DFT results

compound  method  remark  result
isolated H adatom on Os(0001)  DFT (PBEsol)  the same calculation in r2SCAN+rVV10 missed its lab check on barriers  hopping diffusion barrier in the easiest direction 0.120 eV
isolated Ga adatom on Ti(0001)  DFT (PBEsol)  the same calculation in r2SCAN+rVV10 missed its lab check on barriers; the program warned about an electronic state  hopping diffusion barrier in the easiest direction 0.085 eV
isolated palladium atom adsorbed on pristine monoclinic ZrO2(-111)  r²SCAN+rVV10  this method missed its lab check on barriers  hopping diffusion barrier in the easiest direction 0.528 eV; hopping diffusion barrier in the second easiest direction 0.645 eV
single Pd atom adsorbed on monolayer 1T-ZrS2  DFT (PBEsol)  the same calculation in r2SCAN+rVV10 missed its lab check on barriers  hopping diffusion barrier in the easiest direction 0.933 eV
isolated P adatom on Rh(111)  DFT (PBEsol)  the same calculation in r2SCAN+rVV10 missed its lab check on barriers  hopping diffusion barrier in the easiest direction 0.440 eV
a single V adatom on Pt(100)  RPBE  the same calculation in r2SCAN+rVV10 missed its lab check on barriers; functionals disagree on its spin  hopping diffusion barrier in the easiest direction 1.334 eV; barrier for exchange with a surface atom 0.069 eV
a single Mo adatom on Al(111) with Ge in a quarter of its top layer  DFT (PBEsol)  not checked against measurements; the adatom is metastable, as it's lower once it enters or rearranges the surface; functionals disagree on its spin; the added element's arrangement is assumed  hopping diffusion barrier in the easiest direction 0.432 eV
one adsorbed Ta atom on a (0001)-oriented Ru substrate compressed by 1.5% along both in-plane directions  DFT (PBEsol)  not checked against measurements  hopping diffusion barrier in the easiest direction 0.528 eV
a single Ti adatom on monolayer MoSe2  rev-vdW-DF2  the same calculation in r2SCAN+rVV10 missed its lab check on barriers; a closer site of lower spin may have been missed  hopping diffusion barrier in the easiest direction 0.510 eV
Co/Cl/Si(100)-(2×1) (single Co adatom, one Cl per dimer atom)  rev-vdW-DF2  the same calculation in r2SCAN+rVV10 missed its lab check on barriers; it lies within the top layers, so is no ordinary adatom; the saddle lies beneath the surface; functionals disagree on its spin  hopping diffusion barrier in the easiest direction 1.110 eV
one adsorbed Mn atom on a (110)-oriented Mo substrate compressed by 3% along both in-plane directions  DFT (PBEsol)  not checked against measurements  hopping diffusion barrier in the easiest direction 0.297 eV
isolated Au adatom on Cu(110)  r²SCAN+rVV10  this method missed its lab check on barriers  hopping diffusion barrier in the easiest direction 0.410 eV; hopping diffusion barrier in the second easiest direction 1.158 eV; barrier for exchange with a surface atom 0.359 eV
a single Zr adatom on TiN(111), with a full layer of O in the places of the next N  RPBE  the same calculation in r2SCAN+rVV10 missed its lab check on barriers; an idealized termination  hopping diffusion barrier in the easiest direction 1.108 eV
isolated F adatom on Ir(100)  RPBE  the same calculation in r2SCAN+rVV10 missed its lab check on barriers  hopping diffusion barrier in the easiest direction 0.134 eV
single Au atom on hydroxylated α-Al2O3(0001) carrying 15.3 bridging OH nm⁻²  rev-vdW-DF2  the same calculation in r2SCAN+rVV10 missed its lab check on barriers  hopping diffusion barrier in the easiest direction 0.399 eV; hopping diffusion barrier in the second easiest direction 0.515 eV
isolated Au adatom on Ag(110)  DFT (PBEsol)  the same calculation in r2SCAN+rVV10 missed its lab check on barriers  hopping diffusion barrier in the easiest direction 0.411 eV; hopping diffusion barrier in the second easiest direction 1.139 eV; barrier for exchange with a surface atom 0.322 eV
isolated Si adatom on V(110)  DFT (PBEsol)  the same calculation in r2SCAN+rVV10 missed its lab check on barriers  hopping diffusion barrier in the easiest direction 0.219 eV
lone Ag adatom on bare wurtzite ZnO(10-10)  r²SCAN+rVV10  this method missed its lab check on barriers; the program warned about an electronic state  hopping diffusion barrier in the easiest direction 0.060 eV
a single Y adatom on bare RuAl(110)  RPBE  the same calculation in r2SCAN+rVV10 missed its lab check on barriers  hopping diffusion barrier in the easiest direction 0.494 eV; hopping diffusion barrier in the second easiest direction 0.706 eV
single Ga atom adsorbed on the pristine β-Mo2N(001) surface  rev-vdW-DF2  the same calculation in r2SCAN+rVV10 missed its lab check on barriers  hopping diffusion barrier in the easiest direction 0.761 eV
isolated Na adatom on Ta(110)  DFT (PBEsol)  the same calculation in r2SCAN+rVV10 missed its lab check on barriers  hopping diffusion barrier in the easiest direction 0.034 eV
a single Ta adatom on bare GaN(10-10)  DFT (PBEsol)  the same calculation in r2SCAN+rVV10 missed its lab check on barriers; the adatom is metastable, as it's lower once it enters or rearranges the surface; it may sink or react before it hops; assumes that the spin changes freely along the path  hopping diffusion barrier in the easiest direction 2.027 eV; hopping diffusion barrier in the second easiest direction 4.546 eV
single Ru adatom on monolayer h-BN under 3% of biaxial tension  HSE06//r²SCAN+rVV10  the same calculation in r2SCAN+rVV10 missed its lab check on barriers  hopping diffusion barrier in the easiest direction 0.374 eV
lone W adatom on biaxially stretched single-layer WSe2 (1.5% tensile strain)  r²SCAN+rVV10  this method missed its lab check on barriers; the adatom is metastable, as it's lower once it enters or rearranges the surface  hopping diffusion barrier in the easiest direction 0.292 eV